Computed values

Al16As5P10Si (P1), close pair by vdW-DF2 (remark: doubtful: it includes the strain energy of another functional's geometry) => interaction energy of the pair (negative for attraction) 0.019 eV
Br16Ca3Ge3Na6Se2 (P1), close pair by DFT (PBEsol) => interaction energy of the pair (negative for attraction) -1.034 eV
Hg6S5Se3TeZn3 (Cm), far pair by DFT (PBEsol) (remark: doubtful: the reference from which the result counts may be unsound) => interaction energy of the pair (negative for attraction) -0.161 eV
Al2In5Sb6Si (P1), middle pair by SCAN+rVV10 (remark: doubtful: it includes the strain energy of another functional's geometry) => interaction energy of the pair (negative for attraction) 0.147 eV